Calculated properties

formula; case; method; remark; net Si GPC at 400 °C [atoms/nm²]; net Ti GPC at 400 °C [atoms/nm²]
thermal ALD of TiSi2 on Si/Ti-terminated C54-TiSi2(131) (axes a < b < c) from TiCl4, then Si2H6; doses: 10 Pa for 2 s then 100 Pa for 10 s, with 5 s purges; a mean-field microkinetic model on r2SCAN+rVV10//rev-vdW-DF2 (worse than guessing on published processes); "this model missed its lab check; some by-products' volatility is assumed; saturation is unsure, as dense layers rebuild the surface; no growth of TiSi2; that may be false, as this functional puts deposition too far uphill"; 0.00; 0.00